{"compound": "hafnium titanium oxide (HfTiO4)", "space_group": "Pc, no. 7", "system": "(010) facet, 14.7 Å film", "method": "GGA-PBE", "electron affinity χ [eV]": 4.62}